First-principles data

Formula	Space group	Functional	Remark	Result
AuGaSiSe4	I-4	r2SCAN+D3(BJ)	-	average high-frequency dielectric constant 7.904; n_avg (long-wavelength limit, mean over directions) 2.811
TiSnS2Te2	C2	PBEsol	doubtful	average high-frequency dielectric constant 7.810; n_avg (long-wavelength limit, mean over directions) 2.795
K2PdO3	C2/m	r2SCAN	doubtful	average high-frequency dielectric constant 5.923; n_avg (long-wavelength limit, mean over directions) 2.434
CsRbHCl	R3m	PBEsol	-	average high-frequency dielectric constant 2.707; n_avg (long-wavelength limit, mean over directions) 1.645; extraordinary minus ordinary refractive index 0.004